{"compound": "amorphous InGaZnO4 of low density (5.53 g/cm³)", "system": "O atom (bonded to 2 Ga and 1 Zn; 2.76 Å from the defect) at interstitial H (charge -1; as a hydroxyl; nearest metals Ga at 2.3 Å, Ga at 2.4 Å, Ga at 3.0 Å, Ga at 3.0 Å and Ga at 3.1 Å)", "method": "HSE06 on r²SCAN geometries", "remark": "such values missed their lab check; a learned potential made the glass; metals trap two of the electrons, and in HSE06 such forms are almost never as stable as charge +1; includes a lasting rearrangement of the glass", "¹⁷O quadrupolar coupling constant C_Q [MHz]": 5.64}